{"formula": "Zr3Ta2C5", "sg": "C2/m", "case": "(100) surface, 9.3 Å film", "xc": "TM", "work function [eV]": 4.57}